First-principles data

decomposition of (CH₃)₃CNH₂* into CH₃C(CH₂)(CH₃)NH₂* and H* over Ru(0001) with MeCp preadsorbed at 1.9 × 10¹⁴ cm⁻², A = 1.59 nm²
functional: harmonic transition-state theory on optB88-vdW//rev-vdW-DF2
remark: the same calculation in rev-vdW-DF2 missed its lab check on clean surfaces' barriers; any barrier to entering the layer is left out; may be too fast, as any rise to the separated fragments isn't counted
log10 of the reaction probability per collision from the gas (300 °C, if the layer doesn't block it): -0.5

the reaction BH3* → BH2* + H* on Mo(110) precovered with 2.3 acac per nm², 1.75 nm² cell, acac: acetylacetonate
functional: harmonic transition-state theory on r²SCAN+rVV10//rev-vdW-DF2
remark: the same calculation in rev-vdW-DF2 missed its lab check on clean surfaces' barriers; the layer has a lower arrangement that the search missed; the barrier may be too high, as the path starts above the reactants' lowest state; any barrier to entering the layer is left out
log10 of the reaction probability per collision from the gas (300 °C, if the layer doesn't block it): 0.0

dissociation step *IrH(PF₃)₄ → *IrH(PF₃)₃ + *PF₃ on O/Ir(111) with 5.0 O atoms per nm² already on the surface, A = 1.61 nm²
functional: harmonic transition-state theory on optB88-vdW//rev-vdW-DF2
remark: the same calculation in rev-vdW-DF2 missed its lab check on clean surfaces' barriers; any barrier to entering the layer is left out; the saddle is mainly another motion than the bond's breaking; may be too fast, as any rise to the separated fragments isn't counted
log10 of the reaction probability per collision from the gas (300 °C, if the layer doesn't block it): -6.4